DFT results

B-substituted wurtzite GaN (4.17% cation-site substitution), (0001)-oriented film at -2% epitaxial strain, biaxial, one Ga46B2N48 special quasirandom structure, uniform switching through the hexagonal layered (h-BN-type) phase by DFT-r2SCAN (remark: the same calculation in r2SCAN+rVV10 missed its lab check; real films switch at far lower fields) => intrinsic coercive field from max. dE/dP along the path, forward switching 51.4 MV/cm, backward-switching intrinsic Ec, from the steepest gradient of the energy–polarization path 51.4 MV/cm
In-substituted wurtzite AlN (8.33% cation-site substitution), stress-free, single Al44In4N48 special quasirandom structure, collective polarization reversal through the hexagonal-BN-like intermediate by DFT (LDA) (remark: the same calculation in r2SCAN+rVV10 missed its lab check; real films switch at far lower fields) => intrinsic coercive field from max. dE/dP along the path, forward switching 30.7 MV/cm, backward-switching intrinsic Ec, from the steepest gradient of the energy–polarization path 30.7 MV/cm
polar o-phase of HfO2 (space group Pca2_1) doped with V at 12.5% of cation sites and charge-balanced by vacancies on 3.12% of cation sites, mechanically free, single SQS configuration Hf27V4O64, uniform polarization flip, spacer layers turn polar and polar layers turn into spacers by r2SCAN+rVV10 (remark: this method missed its lab check; real films switch at far lower fields) => intrinsic coercive field from max. dE/dP along the path, forward switching 12.9 MV/cm, backward-switching intrinsic Ec, from the steepest gradient of the energy–polarization path 10.1 MV/cm
Sb-substituted wurtzite GaN (4.17% cation-site substitution), stress-free, single Ga46Sb2N48 special quasirandom structure, collective polarization reversal through the hexagonal-BN-like intermediate by DFT-r2SCAN (remark: the same calculation in r2SCAN+rVV10 missed its lab check; real films switch at far lower fields) => intrinsic coercive field from max. dE/dP along the path, forward switching 38.3 MV/cm, backward-switching intrinsic Ec, from the steepest gradient of the energy–polarization path 38.2 MV/cm
w-AlN with 18.8% Ge and 6.25% compensating vacancies on the cation sublattice, stress-free, single Al36Ge9N48 special quasirandom structure, collective polarization reversal through the hexagonal-BN-like intermediate by r2SCAN+rVV10 (remark: this method missed its lab check; real films switch at far lower fields) => intrinsic coercive field from max. dE/dP along the path, forward switching 29.3 MV/cm, backward-switching intrinsic Ec, from the steepest gradient of the energy–polarization path 28.6 MV/cm
(Zn, Si)-codoped w-AlN with Zn on 12.5% and Si on 12.5% of cation sites, stress-free, single Al36Zn6Si6N48 special quasirandom structure, collective polarization reversal through the hexagonal-BN-like intermediate by r2SCAN+rVV10 (remark: this method missed its lab check; real films switch at far lower fields) => intrinsic coercive field from max. dE/dP along the path, forward switching 37.0 MV/cm, backward-switching intrinsic Ec, from the steepest gradient of the energy–polarization path 36.8 MV/cm
HfO2 (Pca2₁) doped with Si at 6.25% of the cation sublattice, (111) layer under equibiaxial strain of -1%, one Hf30Si2O64 special quasi-random cell, domain-wall-free switching through Pbcm with oxygen displaced across the cation layers by DFT-r2SCAN (remark: the same calculation in r2SCAN+rVV10 missed its lab check; real films switch at far lower fields) => intrinsic coercive field from max. dE/dP along the path, forward switching 21.1 MV/cm, backward-switching intrinsic Ec, from the steepest gradient of the energy–polarization path 19.3 MV/cm
polar orthorhombic Hf0.5Zr0.5O2 (space group Pca2₁), (001) layer under equibiaxial strain of +3%, one Hf16Zr16O64 special quasi-random cell, domain-wall-free switching with interchange of spacer and polar sublayers by r2SCAN+rVV10 (remark: this method missed its lab check; the path passes a structure below both polar states; real films switch at far lower fields) => intrinsic coercive field from max. dE/dP along the path, forward switching 29.3 MV/cm, backward-switching intrinsic Ec, from the steepest gradient of the energy–polarization path 31.7 MV/cm
(Zn, Si)-codoped w-AlN with Zn on 8.33% and Si on 8.33% of cation sites, (0001)-oriented film at -1% epitaxial strain, biaxial, one Al40Zn4Si4N48 special quasirandom structure, uniform switching through the hexagonal layered (h-BN-type) phase by DFT-PBEsol (remark: the same calculation in r2SCAN+rVV10 missed its lab check; real films switch at far lower fields) => intrinsic coercive field from max. dE/dP along the path, forward switching 39.6 MV/cm, backward-switching intrinsic Ec, from the steepest gradient of the energy–polarization path 40.1 MV/cm
wurtzite AlN with Sc on 41.7% of the cation sites, with the dopants filling adjacent basal planes in turn, stress-free, Al28Sc20N48 cell, uniform polarization reversal through the layered hexagonal structure by r2SCAN+rVV10 (remark: this method missed its lab check; real films switch at far lower fields) => intrinsic coercive field from max. dE/dP along the path, forward switching 11.4 MV/cm, backward-switching intrinsic Ec, from the steepest gradient of the energy–polarization path 11.0 MV/cm
polar orthorhombic (Pca21) HfO2 with Al on 6.25% of the cation sites and compensating vacancies on 1.56% of the O sites, (001) film, -1% biaxial strain, Hf30Al2O63 SQS cell, homogeneous polarization switching via the tetragonal phase by DFT-PBEsol (remark: the same calculation in r2SCAN+rVV10 missed its lab check; the tetragonal structure is distorted; real films switch at far lower fields) => intrinsic coercive field from max. dE/dP along the path, forward switching 18.1 MV/cm, backward-switching intrinsic Ec, from the steepest gradient of the energy–polarization path 9.5 MV/cm
wurtzite Al0.75Sc0.25N with In on 8.33% of the cation sites, stress-free, one quasi-random Al32Sc12In4N48 cell, uniform polarization reversal through the layered hexagonal structure by r2SCAN+rVV10 (remark: this method missed its lab check; real films switch at far lower fields) => intrinsic coercive field from max. dE/dP along the path, forward switching 19.7 MV/cm, backward-switching intrinsic Ec, from the steepest gradient of the energy–polarization path 18.6 MV/cm
polar orthorhombic (Pca21) ZrO2 with Sn on 3.12% of the cation sites and uncompensated vacancies on 1.56% of the O sites, stress-free, one quasi-random Zr31SnO63 cell, uniform polarization reversal through the tetragonal structure by r2SCAN+rVV10 (remark: this method missed its lab check; real films switch at far lower fields) => intrinsic coercive field from max. dE/dP along the path, forward switching 8.6 MV/cm, backward-switching intrinsic Ec, from the steepest gradient of the energy–polarization path 4.5 MV/cm
w-Zn0.67Mg0.33O with 12.5% Ga and 6.25% compensating vacancies on the cation sublattice, stress-free, single Zn23Mg16Ga6O48 special quasirandom structure, collective polarization reversal through the hexagonal-BN-like intermediate by r2SCAN+rVV10 (remark: this method missed its lab check; real films switch at far lower fields) => intrinsic coercive field from max. dE/dP along the path, forward switching 6.4 MV/cm, backward-switching intrinsic Ec, from the steepest gradient of the energy–polarization path 4.6 MV/cm
ZrO2 (Pca2₁) doped with Si at 6.25% of the cation sublattice, (111) layer under equibiaxial strain of 0%, one Zr30Si2O64 special quasi-random cell, domain-wall-free switching with interchange of spacer and polar sublayers by DFT (LDA) (remark: the same calculation in r2SCAN+rVV10 missed its lab check; real films switch at far lower fields) => intrinsic coercive field from max. dE/dP along the path, forward switching 9.2 MV/cm, backward-switching intrinsic Ec, from the steepest gradient of the energy–polarization path 7.1 MV/cm
ZrO2 (Pca2₁) doped with Ce at 6.25% of the cation sublattice, (001) layer under equibiaxial strain of -1%, one Zr30Ce2O64 special quasi-random cell, domain-wall-free switching with interchange of spacer and polar sublayers by DFT (LDA) (remark: the same calculation in r2SCAN+rVV10 missed its lab check; real films switch at far lower fields) => intrinsic coercive field from max. dE/dP along the path, forward switching 7.8 MV/cm, backward-switching intrinsic Ec, from the steepest gradient of the energy–polarization path 7.8 MV/cm
polar orthorhombic ZrO2 (space group Pca2₁), (111) orientation, +2% biaxial strain, uniform P reversal, +P → tetragonal → -P by DFT (LDA) (remark: the same calculation in r2SCAN+rVV10 missed its lab check; real films switch at far lower fields) => intrinsic coercive field from max. dE/dP along the path, forward switching 8.5 MV/cm, backward-switching intrinsic Ec, from the steepest gradient of the energy–polarization path 8.4 MV/cm
ZrO2 (Pca2₁) doped with Ti at 6.25% of the cation sublattice, (111) layer under equibiaxial strain of -3%, one Zr30Ti2O64 special quasi-random cell, domain-wall-free switching with interchange of spacer and polar sublayers by r2SCAN+rVV10 (remark: this method missed its lab check; the path passes a structure below both polar states; real films switch at far lower fields) => intrinsic coercive field from max. dE/dP along the path, forward switching 10.1 MV/cm, backward-switching intrinsic Ec, from the steepest gradient of the energy–polarization path 10.0 MV/cm
wurtzite Al0.75Sc0.25N with Y on 2.08% of the cation sites, stress-free, one quasi-random Al35Sc12YN48 cell, uniform polarization reversal through the layered hexagonal structure by r2SCAN+rVV10 (remark: this method missed its lab check; real films switch at far lower fields) => intrinsic coercive field from max. dE/dP along the path, forward switching 17.5 MV/cm, backward-switching intrinsic Ec, from the steepest gradient of the energy–polarization path 16.7 MV/cm
polar orthorhombic HfO2 (space group Pca2₁), (101) orientation, 0% biaxial strain, uniform P reversal, polar ↔ spacer layer exchange by DFT-r2SCAN (remark: the same calculation in r2SCAN+rVV10 missed its lab check; real films switch at far lower fields) => intrinsic coercive field from max. dE/dP along the path, forward switching 13.5 MV/cm, backward-switching intrinsic Ec, from the steepest gradient of the energy–polarization path 13.6 MV/cm
Sc-substituted wurtzite GaN (8.33% cation-site substitution), (0001)-oriented film at -2% epitaxial strain, biaxial, one Ga44Sc4N48 special quasirandom structure, uniform switching through the hexagonal layered (h-BN-type) phase by DFT (LDA) (remark: the same calculation in r2SCAN+rVV10 missed its lab check; real films switch at far lower fields) => intrinsic coercive field from max. dE/dP along the path, forward switching 52.1 MV/cm, backward-switching intrinsic Ec, from the steepest gradient of the energy–polarization path 52.3 MV/cm
In-substituted wurtzite GaN (33.3% cation-site substitution), (0001)-oriented film at 0% epitaxial strain, biaxial, one Ga32In16N48 special quasirandom structure, uniform switching through the hexagonal layered (h-BN-type) phase by DFT (LDA) (remark: the same calculation in r2SCAN+rVV10 missed its lab check; real films switch at far lower fields) => intrinsic coercive field from max. dE/dP along the path, forward switching 41.5 MV/cm, backward-switching intrinsic Ec, from the steepest gradient of the energy–polarization path 42.5 MV/cm
polar orthorhombic (Pca21) Hf0.5Zr0.5O2 with La on 6.25% of the cation sites and compensating vacancies on 1.56% of the O sites, (001) layer under equibiaxial strain of -1%, one Hf15Zr15La2O63 special quasi-random cell, domain-wall-free switching through Pbcm with oxygen displaced across the cation layers by r2SCAN+rVV10 (remark: this method missed its lab check; real films switch at far lower fields) => intrinsic coercive field from max. dE/dP along the path, forward switching 16.9 MV/cm, backward-switching intrinsic Ec, from the steepest gradient of the energy–polarization path 15.9 MV/cm
polar orthorhombic (space group No. 29) Hf0.5Zr0.5O2 with Ge on 3.12% of cation sites and uncompensated V_O on 1.56% of the O sublattice, zero stress, single Zr16Hf15GeO63 SQS, homogeneous polarization switching via Pbcm, O ions crossing the cation planes by DFT (LDA) (remark: the same calculation in r2SCAN+rVV10 missed its lab check; real films switch at far lower fields) => intrinsic coercive field from max. dE/dP along the path, forward switching 15.6 MV/cm, backward-switching intrinsic Ec, from the steepest gradient of the energy–polarization path 16.6 MV/cm
ZrO2 (Pca2₁) doped with Si at 6.25% of the cation sublattice, zero stress, single Zr30Si2O64 SQS, homogeneous polarization switching via Pbcm, O ions crossing the cation planes by DFT (LDA) (remark: the same calculation in r2SCAN+rVV10 missed its lab check; real films switch at far lower fields) => intrinsic coercive field from max. dE/dP along the path, forward switching 16.7 MV/cm, backward-switching intrinsic Ec, from the steepest gradient of the energy–polarization path 16.6 MV/cm
wurtzite AlN with In on 8.33% of the cation sites, with the dopants filling whole columns along c, stress-free, Al44In4N48 cell, uniform polarization reversal through the layered hexagonal structure by DFT-PBEsol (remark: the same calculation in r2SCAN+rVV10 missed its lab check; real films switch at far lower fields) => intrinsic coercive field from max. dE/dP along the path, forward switching 31.9 MV/cm, backward-switching intrinsic Ec, from the steepest gradient of the energy–polarization path 32.2 MV/cm
Ga-substituted wurtzite Al0.67Sc0.33N (16.7% cation-site substitution), stress-free, single Al24Sc16Ga8N48 special quasirandom structure, collective polarization reversal through the hexagonal-BN-like intermediate by DFT-PBEsol (remark: the same calculation in r2SCAN+rVV10 missed its lab check; real films switch at far lower fields) => intrinsic coercive field from max. dE/dP along the path, forward switching 11.9 MV/cm, backward-switching intrinsic Ec, from the steepest gradient of the energy–polarization path 12.1 MV/cm
polar orthorhombic (Pca21) Hf0.5Zr0.5O2 with Ni on 6.25% of the cation sites and compensating vacancies on 3.12% of the O sites, stress-free, one quasi-random Hf15Zr15Ni2O62 cell, uniform polarization reversal with oxygen crossing the cation planes, through Pbcm by DFT-PBEsol (remark: the same calculation in r2SCAN+rVV10 missed its lab check; real films switch at far lower fields) => intrinsic coercive field from max. dE/dP along the path, forward switching 26.3 MV/cm, backward-switching intrinsic Ec, from the steepest gradient of the energy–polarization path 16.9 MV/cm
polar orthorhombic (Pca21) HfO2 with Ba on 3.12% of the cation sites and compensating vacancies on 1.56% of the O sites, (111) layer under equibiaxial strain of -2%, one Hf31BaO63 special quasi-random cell, domain-wall-free switching through Pbcm with oxygen displaced across the cation layers by r2SCAN+rVV10 (remark: this method missed its lab check; real films switch at far lower fields) => intrinsic coercive field from max. dE/dP along the path, forward switching 18.1 MV/cm, backward-switching intrinsic Ec, from the steepest gradient of the energy–polarization path 21.3 MV/cm
wurtzite AlN with La on 16.7% of the cation sites, (0001) film at 0% biaxial strain, one quasi-random Al40La8N48 cell, uniform polarization reversal through the layered hexagonal structure by DFT-r2SCAN (remark: the same calculation in r2SCAN+rVV10 missed its lab check; real films switch at far lower fields) => intrinsic coercive field from max. dE/dP along the path, forward switching 41.4 MV/cm, backward-switching intrinsic Ec, from the steepest gradient of the energy–polarization path 40.9 MV/cm
Be,O-codoped wurtzite GaN with 4.17% of the cation sites occupied by Be and 4.17% of the anion sites by O, stress-free, single Ga46Be2N46O2 special quasirandom structure, collective polarization reversal through the hexagonal-BN-like intermediate by DFT-PBEsol (remark: the same calculation in r2SCAN+rVV10 missed its lab check; real films switch at far lower fields) => intrinsic coercive field from max. dE/dP along the path, forward switching 35.9 MV/cm, backward-switching intrinsic Ec, from the steepest gradient of the energy–polarization path 35.7 MV/cm
Y,Ga-codoped polar orthorhombic (Pca2_1) ZrO2 with Y on 6.25% and Ga on 6.25% of the cation sites and compensating vacancies on 3.12% of the O sites, zero stress, single Zr28Y2Ga2O62 SQS, homogeneous polarization switching via Pbcm, O ions crossing the cation planes by r2SCAN+rVV10 (remark: this method missed its lab check; real films switch at far lower fields) => intrinsic coercive field from max. dE/dP along the path, forward switching 13.7 MV/cm, backward-switching intrinsic Ec, from the steepest gradient of the energy–polarization path 10.4 MV/cm